How well do first-principles methods describe cubic Cu2Se (Fm-3m)?

Formation energy: calculated: LDA 0.029 eV/atom; PW91 0.098 eV/atom; PET-OMat-S (machine-learned potential) 0.018 eV/atom; r2SCAN -0.03 eV/atom | experiment: -55 kJ/mol, or -0.19 eV/atom (formation enthalpy, α cubic)
Lattice constant a: calculated: r2SCAN 5.779 Å; LDA 5.665 Å | experiment: 5.749 Å (C1 (fluorite or antifluorite type)); 5.85 Å (berzelianite (cubic)); 5.761 Å (fluorite type)
Band gap: calculated: PW91 0.00 eV; AM05 0.00 eV; LDA 0.00 eV; PBEsol 0.00 eV; PBE 0.00 eV; r2SCAN 0.00 eV; PBEsol+D3(BJ)+SOC 0.00 eV; HSE06 0.00 eV; r²SCAN+D3(BJ) 0.00 eV | experiment: 1.4 eV (cubic, indirect)